Simulation summary

With r2SCAN+rVV10, we obtain for B2 La5 N4 O2 in C2/m, #12 a spin polarisation of the current, negative for the minority spin of 0.0 %, a root-mean-square Fermi velocity of 4.44 10⁵ m/s, a lowest plasma frequency of any direction of 1.88 eV, a resistivity times mean free path of 30.8 10⁻¹⁶ Ω m², a resistivity times mean free path, along the best axis of 19.3 10⁻¹⁶ Ω m² and a resistivity times mean free path, along the worst axis of 56.3 10⁻¹⁶ Ω m².
With r²SCAN, we obtain for tantalum rhodium phosphide (TaRhP) in Pnma, #62 a spin polarisation of the current, negative for the minority spin of 0.0 %, a lowest plasma frequency of any direction of 3.07 eV, a highest plasma frequency of any direction of 3.16 eV, a resistivity times mean free path of 16.3 10⁻¹⁶ Ω m², a resistivity times mean free path, along the best axis of 16.0 10⁻¹⁶ Ω m² and a resistivity times mean free path, along the worst axis of 16.5 10⁻¹⁶ Ω m².
With PBEsol, we obtain for potassium copper arsenide (KCu₄As₂) in R3̄m, #166 a spin polarisation of the current, negative for the minority spin of 0.0 % and a difference between the highest and the lowest plasma frequency of 4.43 eV.
Calculations on potassium palladium gold hydride (K₃Pd₂AuH₇) in P2/m, #10 with r2SCAN+rVV10 yield a spin polarisation of the current, negative for the minority spin of 0.0 %, a root-mean-square Fermi velocity of 9.17 10⁵ m/s, a lowest plasma frequency of any direction of 0.37 eV, a resistivity times mean free path of 48.6 10⁻¹⁶ Ω m², a resistivity times mean free path, along the best axis of 16.9 10⁻¹⁶ Ω m² and a highest plasma frequency of any direction of 5.19 eV.
Calculations on Th2Pd in I4/mcm with r²SCAN yield a spin polarisation of the current, negative for the minority spin of 0.0 %.
With r²SCAN, we obtain for Ti3Ni16Ru4P6 in C2 a spin polarisation of the current, negative for the minority spin of 0.0 %, a lowest plasma frequency of any direction of 0.82 eV, a highest plasma frequency of any direction of 1.28 eV, a resistivity times mean free path of 43.8 10⁻¹⁶ Ω m², a resistivity times mean free path, along the best axis of 33.5 10⁻¹⁶ Ω m² and a resistivity times mean free path, along the worst axis of 67.4 10⁻¹⁶ Ω m².
With r²SCAN, we obtain for Mg2Ir5B2As in P4/mbm a spin polarisation of the current, negative for the minority spin of 0.0 %.
Calculations on niobium iridium boride (NbIr₂B₂) in P3₁, #144 with r²SCAN yield a spin polarisation of the current, negative for the minority spin of 0.0 %, a lowest plasma frequency of any direction of 1.96 eV, a highest plasma frequency of any direction of 2.37 eV, a resistivity times mean free path of 25.2 10⁻¹⁶ Ω m², a resistivity times mean free path, along the best axis of 21.8 10⁻¹⁶ Ω m² and a resistivity times mean free path, along the worst axis of 36.8 10⁻¹⁶ Ω m².
With r2SCAN+rVV10, we obtain for Ge1 Nb3 Te3 in P6₃/m, #176 a spin polarisation of the current, negative for the minority spin of 0.0 %, a root-mean-square Fermi velocity of 2.47 10⁵ m/s, a lowest plasma frequency of any direction of 1.35 eV, a resistivity times mean free path of 48.7 10⁻¹⁶ Ω m², a resistivity times mean free path, along the best axis of 29.5 10⁻¹⁶ Ω m² and a resistivity times mean free path, along the worst axis of 72.2 10⁻¹⁶ Ω m².
Calculations on scandium molybdenum carbide (ScMoC₂) in P6₃/mmc, #194 with PBEsol yield a spin polarisation of the current, negative for the minority spin of 0.0 %.
With r2SCAN+D4, we obtain for RhGa3 in P42/mnm a spin polarisation of the current, negative for the minority spin of 0.0 %, a root-mean-square Fermi velocity of 3.83 10⁵ m/s, a lowest plasma frequency of any direction of 1.46 eV, a highest plasma frequency of 2.24 eV, a resistivity times mean free path of 63.7 10⁻¹⁶ Ω m² and a resistivity times mean free path, along the best axis of 41.2 10⁻¹⁶ Ω m².
Calculations on CaIrGe2 in Immm with r²SCAN yield a spin polarisation of the current, negative for the minority spin of 0.0 %, a lowest plasma frequency of any direction of 1.67 eV, a highest plasma frequency of any direction of 4.50 eV, a resistivity times mean free path of 19.9 10⁻¹⁶ Ω m², a resistivity times mean free path, along the best axis of 12.2 10⁻¹⁶ Ω m² and a resistivity times mean free path, along the worst axis of 52.5 10⁻¹⁶ Ω m².
Calculations on Th3C5 in C2 with r2SCAN+rVV10 yield a spin polarisation of the current, negative for the minority spin of 0.0 %, a root-mean-square Fermi velocity of 5.94 10⁵ m/s, a lowest plasma frequency of any direction of 2.83 eV, a resistivity times mean free path of 16.2 10⁻¹⁶ Ω m², a resistivity times mean free path, along the best axis of 11.3 10⁻¹⁶ Ω m² and a resistivity times mean free path, along the worst axis of 33.4 10⁻¹⁶ Ω m².
Calculations on V₂RhAl₂ intermetallic in I4/mmm, #139 with r²SCAN yield a spin polarisation of the current, negative for the minority spin of 0.0 %, a lowest plasma frequency of any direction of 2.59 eV, a highest plasma frequency of any direction of 4.48 eV, a resistivity times mean free path of 13.6 10⁻¹⁶ Ω m², a product of resistivity and mean free path along the best axis of 10.8 10⁻¹⁶ Ω m² and a resistivity times mean free path, along the worst axis of 28.8 10⁻¹⁶ Ω m².
Calculations on KAg4As2 in R-3m with r2SCAN+rVV10 yield a spin polarisation of the current, negative for the minority spin of 0.0 %, a root-mean-square Fermi velocity of 6.53 10⁵ m/s, a lowest plasma frequency of any direction of 0.60 eV, a resistivity times mean free path of 25.5 10⁻¹⁶ Ω m², a resistivity times mean free path, along the best axis of 17.2 10⁻¹⁶ Ω m² and a resistivity times mean free path, along the worst axis of 880.3 10⁻¹⁶ Ω m².
Calculations on lithium calcium germanide (LiCaGe₂) in Pnma, #62 with PBEsol yield a spin polarisation of the current, negative for the minority spin of 0.0 % and a ratio of the highest to the middle plasma frequency of 1.5.
Calculations on Sr2Pr5Pt7 in Cmcm with r2SCAN+rVV10 yield a spin polarisation of the current, negative for the minority spin of 0.0 %, a root-mean-square Fermi velocity of 4.53 10⁵ m/s, a lowest plasma frequency of any direction of 2.15 eV, a resistivity times mean free path of 17.0 10⁻¹⁶ Ω m², a resistivity times mean free path, along the best axis of 12.4 10⁻¹⁶ Ω m² and a resistivity times mean free path, along the worst axis of 50.6 10⁻¹⁶ Ω m².
Calculations on La3ZrSb5 in P63/mcm with r2SCAN+rVV10 yield a spin polarisation of the current, negative for the minority spin of 0.0 %, a root-mean-square Fermi velocity of 4.98 10⁵ m/s, a lowest plasma frequency of any direction of 1.77 eV, a resistivity times mean free path of 34.5 10⁻¹⁶ Ω m², a resistivity times mean free path, along the best axis of 18.5 10⁻¹⁶ Ω m² and a resistivity times mean free path, along the worst axis of 61.1 10⁻¹⁶ Ω m².
Calculations on lanthanum bromide (LaBr) in P6₃/mmc, #194 with r2SCAN+rVV10 yield a spin polarisation of the current, negative for the minority spin of 0.0 %.
Calculations on Ge1 N1 Sr3 in Cmcm, #63 with r2SCAN+rVV10 yield a spin polarisation of the current, negative for the minority spin of 0.0 %, a root-mean-square Fermi velocity of 5.11 10⁵ m/s, a lowest plasma frequency of any direction of 0.33 eV, a resistivity times mean free path of 57.9 10⁻¹⁶ Ω m², a resistivity times mean free path, along the best axis of 20.7 10⁻¹⁶ Ω m² and a resistivity times mean free path, along the worst axis of 637.5 10⁻¹⁶ Ω m².
With r²SCAN, we obtain for LiAg2Ga in Fm-3m a spin polarisation of the current, negative for the minority spin of 0.0 %, a lowest plasma frequency of any direction of 8.56 eV, a highest plasma frequency of any direction of 8.56 eV, a resistivity times mean free path of 8.8 10⁻¹⁶ Ω m², a resistivity times mean free path, along the best axis of 8.8 10⁻¹⁶ Ω m² and a resistivity times mean free path, along the worst axis of 8.8 10⁻¹⁶ Ω m².
Calculations on yttrium scandium germanide (YSc₃Ge₄) in Pmm2, #25 with r²SCAN yield a spin polarisation of the current, negative for the minority spin of 0.0 %, a lowest plasma frequency of any direction of 2.00 eV, a highest plasma frequency of any direction of 5.68 eV, a resistivity times mean free path of 16.9 10⁻¹⁶ Ω m², a product of resistivity and mean free path along the best axis of 7.6 10⁻¹⁶ Ω m² and a resistivity times mean free path, along the worst axis of 62.1 10⁻¹⁶ Ω m².
Calculations on H1 La1 Si1 in Cmcm, #63 with r2SCAN+rVV10 yield a spin polarisation of the current, negative for the minority spin of 0.0 %, a root-mean-square Fermi velocity of 5.46 10⁵ m/s, a lowest plasma frequency of any direction of 2.24 eV, a resistivity times mean free path of 41.5 10⁻¹⁶ Ω m², a resistivity times mean free path, along the best axis of 33.0 10⁻¹⁶ Ω m² and a resistivity times mean free path, along the worst axis of 51.9 10⁻¹⁶ Ω m².
With r²SCAN, we obtain for lanthanum platinum boride (LaPt₃B) in P4mm, #99 a spin polarisation of the current, negative for the minority spin of 0.0 %, a lowest plasma frequency of any direction of 3.60 eV, a highest plasma frequency of any direction of 3.60 eV, a resistivity times mean free path of 32.8 10⁻¹⁶ Ω m², a resistivity times mean free path, along the best axis of 31.8 10⁻¹⁶ Ω m² and a resistivity times mean free path, along the worst axis of 33.2 10⁻¹⁶ Ω m².
Calculations on indium tantalum sulfide (InTa₂S₄) in R3̄m, #166 with r2SCAN+rVV10 yield a spin polarisation of the current, negative for the minority spin of 0.0 %, a root-mean-square Fermi velocity of 4.28 10⁵ m/s, a lowest plasma frequency of any direction of 0.74 eV, a resistivity times mean free path of 19.9 10⁻¹⁶ Ω m², a resistivity times mean free path, along the best axis of 13.6 10⁻¹⁶ Ω m² and a resistivity times mean free path, along the worst axis of 312.4 10⁻¹⁶ Ω m².
With r²SCAN, we obtain for sodium niobium oxide (NaNb₃O₄) in P4̄m2, #115 a spin polarisation of the current, negative for the minority spin of 0.0 %, a lowest plasma frequency of any direction of 0.79 eV, a highest plasma frequency of any direction of 3.08 eV, a resistivity times mean free path of 21.0 10⁻¹⁶ Ω m², a resistivity times mean free path, along the best axis of 14.6 10⁻¹⁶ Ω m² and a resistivity times mean free path, along the worst axis of 166.1 10⁻¹⁶ Ω m².
Calculations on ordered Ta₀.₅Nb₀.₅Te₃ in Pm, #6 with r2SCAN+rVV10 yield a spin polarisation of the current, negative for the minority spin of 0.0 %, a root-mean-square Fermi velocity of 5.94 10⁵ m/s, a lowest plasma frequency of any direction of 0.85 eV, a resistivity times mean free path of 32.1 10⁻¹⁶ Ω m², a resistivity times mean free path, along the best axis of 14.7 10⁻¹⁶ Ω m² and a resistivity times mean free path, along the worst axis of 277.0 10⁻¹⁶ Ω m².
With r²SCAN, we obtain for strontium zinc silicide (SrZnSi) in P6₃/mmc, #194 a spin polarisation of the current, negative for the minority spin of 0.0 %.
Calculations on cesium copper phosphide (CsCu₄P₂) in R3̄m, #166 with r²SCAN yield a spin polarisation of the current, negative for the minority spin of 0.0 %, a lowest plasma frequency of any direction of 0.31 eV, a highest plasma frequency of any direction of 4.75 eV, a resistivity times mean free path of 23.1 10⁻¹⁶ Ω m², a resistivity times mean free path, along the best axis of 15.5 10⁻¹⁶ Ω m² and a root-mean-square Fermi velocity of 6.68 10⁵ m/s.
Calculations on yttrium nickel germanide (YNi₃Ge₂) in P6/mmm, #191 with r²SCAN yield a spin polarisation of the current, negative for the minority spin of 0.0 %, a lowest plasma frequency of any direction of 3.72 eV, a highest plasma frequency of any direction of 5.96 eV, a resistivity times mean free path of 11.7 10⁻¹⁶ Ω m², a product of resistivity and mean free path along the best axis of 8.5 10⁻¹⁶ Ω m² and a resistivity times mean free path, along the worst axis of 14.4 10⁻¹⁶ Ω m².
Calculations on strontium indium germanide (Sr₂InGe) in Amm2, #38 with r2SCAN+rVV10 yield a spin polarisation of the current, negative for the minority spin of 0.0 %, a root-mean-square Fermi velocity of 4.70 10⁵ m/s, a lowest plasma frequency of any direction of 0.79 eV, a resistivity times mean free path of 47.3 10⁻¹⁶ Ω m², a resistivity times mean free path, along the best axis of 18.8 10⁻¹⁶ Ω m² and a resistivity times mean free path, along the worst axis of 341.1 10⁻¹⁶ Ω m².
With r2SCAN+rVV10, we obtain for P2 Te2 Zr3 in R3̄m, #166 a spin polarisation of the current, negative for the minority spin of 0.0 %, a root-mean-square Fermi velocity of 4.91 10⁵ m/s, a lowest plasma frequency of any direction of 0.49 eV, a resistivity times mean free path of 25.9 10⁻¹⁶ Ω m², a resistivity times mean free path, along the best axis of 17.5 10⁻¹⁶ Ω m² and a resistivity times mean free path, along the worst axis of 597.5 10⁻¹⁶ Ω m².